Computed values

ScInCl4Br2 (space group C2) was studied in r2SCAN meta-GGA (remark: doubtful: it includes the strain energy of another functional's geometry), where its enthalpy of mixing ΔH_mix from the C2/m end members ScCl2Br and InCl2Br equals 9.950 meV per atom.